Computed values

r²SCAN+D4 run on PoAlGaSe₄ in I4̄ finished: formation energy from the elements = -0.65 eV atom⁻¹
PET-OMat-S (machine-learned potential) run on Er₄Au₃Li in P4/mmm (remark: not the ground state) finished: average volume per atom = 23.1 Å³ per atom
PET-OMat-S+D3(BJ) (machine-learned potential) run on MgGe2O5 in Cmcm (remark: without LO-TO splitting) finished: highest optical phonon frequency at Γ = 829 cm⁻¹
PBEsol run on iron monosulfide in P6₃/mmc (remark: doubtful) finished: average band velocity magnitude at EF = 2.506 10⁵ m/s
AM05 run on Sc₂MnFeAu₈ in I4/mmm (remark: doubtful: it includes the strain energy of another functional's geometry) finished: formation energy from the elements = -0.34 eV atom⁻¹
EV93 run on NaLiCdO2 in C2/m (remark: doubtful) finished: hole effective mass (harmonic mean over directions) = 0.987 m₀
r2SCAN run on silver tantalate in C2/m finished: shortest O–neighbor distance in the first coordination shell = 1.810 Å, longest center-to-vertex distance in the O coordination polyhedron = 2.262 Å
HSE06 run on Zn₂SO in P4̄m2 finished: computed band gap Eg = 1.80 eV; vs measured: ZnO0.5S0.5 (alloy): band gap = 2.6 eV (film)